Calculated properties

HSE06-D3(BJ)//r2SCAN+rVV10 gives the etch step CCl4(g) → CCl3 (near the surface, with no covalent bond to it) + Cl (on 1 In) (CCl4 breaking its C-Cl bond) on bare (110) facet of InP (1.47 nm^2 surface supercell) (remark: not checked against measurements) an adsorption energy before reaction (negative if bound) of -0.58 eV and an energy of the product relative to the separated reactants of 0.10 eV. PBEsol ΔSCF on r2SCAN+rVV10 geometries gives a C atom (bonded to 2 H and 2 C; one of 4 alike) of intact adsorbed HexSH on a-Al2O3 (7.2 OH/nm²) (adsorbate coverage of 0.45 per nm²) (remark: its lab check passed, but had no case like this; one small patch, and a learned potential made the glass; the surface is metastable, as it has a lower form) a C 1s BE (vs. E_vac of the adsorbate-free surface, one-point calibration to experiment) of 290.16 eV. harmonic transition-state theory on rev-vdW-DF2 predicts that bond scission in SiH3CH3* yielding SiH2CH3* + H* on Si-terminated Mo3Si(110) after adsorption of an additional 17.7 Si atoms nm⁻² (cell cross-section 1.35 nm^2) (remark: this method missed its lab check on clean surfaces' barriers; the surface itself rearranges; the layer rearranges into a lower form than its reference; the search may have missed a lower arrangement of the layer) has a log10 of the reverse rate constant in s⁻¹ at 300 °C, per site at unit coverages of 1.5. optB88-vdW//rev-vdW-DF2 gives NH2 on Rh(111) with 3.0 preadsorbed PF3 per nm² (cell cross-section 1.01 nm^2) (remark: the same calculation in rev-vdW-DF2 missed its lab check on clean surfaces) a formation energy relative to NH3(g) and H2(g) of -0.56 eV and a coverage-induced change in adsorption energy from the clean surface (positive if weaker) of -0.08 eV. rev-vdW-DF2 predicts that the reaction 54/5 CuAl(s) + Al(CH3CH(CH2)CH3)3(g) → 6/5 Cu9Al4(s) + 7/4 Al4C3(s) + 27/4 CH4(g) (remark: this method missed its lab check, putting depositions too far uphill) has a ΔE_elec of reaction of -3.31 eV, a thermodynamic driving force as ΔG of reaction at 200 °C, each gas at 1 bar of -7.25 eV, a thermodynamic driving force as ΔG of reaction at 300 °C, each gas at 1 bar of -7.94 eV and a thermodynamic driving force as ΔG of reaction at 400 °C, each gas at 1 bar of -8.63 eV. LAK on r2SCAN geometries gives an O atom (bonded to 3 Ga; 2.86 Å from the defect) at an O vacancy (charge +2; the missing O was bonded to 3 Ga; nearest metals Ga at 2.4 Å, Ga at 2.5 Å, Ga at 2.7 Å, Ga at 3.1 Å and Ga at 3.7 Å) in non-crystalline Ga2O3 (remark: such values missed their lab check; a learned potential made the glass; includes a lasting rearrangement of the glass) a ¹⁷O NMR quadrupolar coupling parameter C_Q of 5.94 MHz. r²SCAN predicts that a Zn atom (bonded to 4 O; 1.69 Å from the defect) at an O vacancy (charge +2; the missing O was bonded to 2 Ga and 1 Zn; nearest metals Zn at 1.7 Å, Ga at 2.2 Å, Ga at 2.6 Å, Ga at 3.1 Å and Zn at 3.1 Å) in amorphous Ga-Zn-O with Ga:Zn = 2:1 (remark: such values missed their lab check; a learned potential made the glass; includes a lasting rearrangement of the glass) has a zinc-67 quadrupolar coupling C_Q of -14.2 MHz and a η_Q of 0.77. rev-vdW-DF2 gives the reaction Al(N(CH3)2)I2* → AlI2* + N(CH3)2* on Al/Cu-terminated θ-CuAl2(101) an Al-N separation at the saddle point for the dissociating bond of 3.11 Å, an imaginary frequency of the transition state (magnitude, rigid slab) of 161 cm^-1, a q_ads(TS), net Bader charge of -0.40 e and a ZPE correction to the forward barrier of -0.04 eV. rev-vdW-DF2 gives Zr(CH3O)(MeCp) adsorbed on Si-terminated ZrSi2(021) (axes c < a < b) a net charge of the adsorbed species by Bader analysis of 0.50 e, an adsorbate-induced work function change, one adsorbate per 0.92 nm² of -1.12 eV and a highest harmonic vibrational frequency of the adsorbate of 3138 cm^-1. optB86b-vdW on r2SCAN geometries predicts that vacancy-mediated migration of antimony in Al3Ni2 [P-3m1, #164] (starting from Sb_Ni + V_Ni, lowest-energy pair with Sb moved to the Al site) (remark: the same calculation in r2SCAN missed its lab check; may not be converged with the cell's size; an upper bound) has an extrinsic diffusion activation energy (fixed vacancy concentration) of 1.09 eV. HSE06 gives the aluminum–hydrogen complex (Al_Zr–H_i) in ordered Hf0.5Zr0.5O2 [Pc, #7] (overall spin moment 0 μB when the defect charge is 0, 1 μB when it is -1) (remark: one charge is never the lowest (negative U); from an extrapolated curve; such values missed their lab check) a reorganization energy in charge state -1, from the optimized geometry of charge state 0 of 0.93 eV and an electron–phonon coupling strength (Huang–Rhys factor) in charge state -1, from the geometry of charge state 0 of 23. r2SCAN on r2SCAN+rVV10 geometries gives La in place of Hf at the 180° domain wall on (010) in polar orthorhombic (Pca21) HfO2 (with the tetragonal pattern kept and the polar layers in register, at +1% biaxial strain across the polar axis, charge -1, defect at (0, 0, 0) of the non-polar parent's cell, one defect per 53 Å² of wall, wall moving with oxygen staying in its cation tetrahedron) (remark: not checked against measurements) a domain-wall propagation barrier in the absence of the defect, at equal wall area of 0.330 eV.